Simulation summary

AlTa7N8 (space group Fm-3m) | r²SCAN (remark: has imaginary modes; without LO-TO splitting) | highest phonon wavenumber at q = 0 (without LO–TO splitting): 612 cm⁻¹
stannite Cu2CdSiTe4 (space group I-42m) | r²SCAN+rVV10 | linear thermal expansion coefficient αa at 300 K: 9.1 ppm/K | linear thermal expansion coefficient αb at 300 K: 9.1 ppm/K | αc(300 K): 7.6 ppm/K
Cd2SeS (space group I-42d) | r²SCAN+rVV10 and r²SCAN | max. thickness-shear k²: 3.8 % | maximum effective transverse piezoelectric coefficient e31,f: 0.31 C/m2 | maximum energy harvesting figure of merit: 1.2 GPa
cotunnite-type MnF2 (space group Pnma, #62) | r²SCAN+U | maximum phonon wavenumber: 458 cm⁻¹ | highest long-wavelength LO phonon frequency ωLO: 458 cm⁻¹ | arithmetic mean of the phonon frequencies: 246 cm⁻¹ | Debye temperature θD from the average phonon frequency: 471 K | maximum phonon gap: 0 cm⁻¹ | ZPE: 45.7 meV/atom [experimental value: MnF2 (rutile, P42/mnm): Debye temperature 397.5 K (298 K, from elastic constants, from Hill average sound velocities at room temperature, ultrasonic pulse)]
Ti2Fe3As2 (space group R3m, #160) | r²SCAN | wavenumber of the highest-lying longitudinal polar phonon: 389 cm⁻¹
CaAlSiN3 (space group P21, #4), at 600 K | r²SCAN | 50% thermal conductivity accumulation frequency at 100 nm grain size: 122 cm⁻¹ | 90% thermal conductivity accumulation frequency at 100 nm grain size: 477 cm⁻¹
Mg (space group Im-3m, #229) | r²SCAN | mean on-site force constant Φii of Mg: 50 N/m
AgIn(SeO4)2 (space group C2/m) | r²SCAN with spin–orbit coupling (remark: The undoped crystal's own electrons and holes change the coefficient by 10 μV/K or more up to 10¹⁸ per cm³ at 900 K, and the second set's often at heavier doping and lower temperature too. Those values hang on the gap, and on giving electrons and holes the same relaxation time. r2SCAN usually makes a gap too narrow. HSE06 gives these bands a gap of 2.76 eV; The holes are so heavy that they may hop rather than move in bands, which the calculation assumes) | Seebeck coefficient α (undoped, direction of maximum σ, T = 900 K): -728 μV K⁻¹ | undoped Seebeck coefficient along the second-best conducting direction at 900 K: -768 μV K⁻¹ | intrinsic Seebeck coefficient along the least conductive principal axis at 900 K: -787 μV K⁻¹